rearranged form of amorphous SiO2 with free OH, then modified (added HF: 5.5 per nm²), recoil ejection of OSiF2(OH) from the surface, kick along the outward normal to the group OSiF2(OH) as a whole, which has 1 O-Si bond to the surface and whose O lies 2.54 Å below the highest atom, 1.45 nm² cell at 0 K, one trajectory after a recoil of 14.4 eV by r2SCAN molecular dynamics (remark: a learned potential made the glass) → E_kin,⊥(OSiF2(OH)) at t = 10.3 fs 12.23 eV, E_kin,⊥(OSiF2(OH)) at t = 20.8 fs 9.51 eV, E_kin,⊥(OSiF2(OH)) at t = 34.3 fs 6.46 eV, E_kin,⊥(OSiF2(OH)) at t = 49.3 fs 3.76 eV, E_kin,⊥(OSiF2(OH)) at t = 71.8 fs 1.70 eV, E_kin,⊥(OSiF2(OH)) at t = 101.8 fs 1.34 eV